Computed values

the reaction Ru(cymene)(chd)* → Ru(cyclo[CH2CHCHCHCHCH])(cymene)* + H* on Ru(10-15), chd: 1,3-cyclohexadiene, cymene: p-cymene
functional: harmonic transition-state theory on optB88-vdW//rev-vdW-DF2
remark: the same calculation in rev-vdW-DF2 missed its lab check on barriers; an adsorbate's ring lies on the surface, and has nearly left its metal
log10 of the forward rate constant in s⁻¹ (200 °C): 12.3
log10 of the forward rate constant in s⁻¹ (300 °C): 12.4
log10 of the forward rate constant in s⁻¹ (400 °C): 12.4
log10 of the backward rate constant in s⁻¹ (300 °C, per site at unit coverages): 6.7

nitrogen vacancy near the Al2SiO5/GaN(0001) interface, 1.5 Å into the GaN from interface 1, the Ga face, (0001), of GaN against Al2SiO5, at a site bonded to 4 Ga, Fermi level at the VBM of GaN, against N2 molecules
functional: DFT (r2SCAN)
remark: one site in one model; not checked against measurements
formation energy (charge 0): 4.04 eV
formation energy (charge -1): 6.23 eV
formation energy (charge -3): 13.68 eV